DFT results

PBE0 gives C on O's site next to Mg on Hf's site in monoclinic HfO2 (P21/c) (remark: the host may rearrange around C_O–Mg_Hf(+4); C_O–Mg_Hf(+4) may not be converged; the host may rearrange around C_O(+6); C_O(+6) may not be converged) a binding energy (positive if they attract) (C_O(+6) + Mg_Hf(-2) → C_O–Mg_Hf(+4)) of 4.17 eV.